With DFT-LDA, we obtain for a sheet of N2S3Cl2 in P21 (1 layer) (remark: doubtful) an ionization energy of 6.23 eV.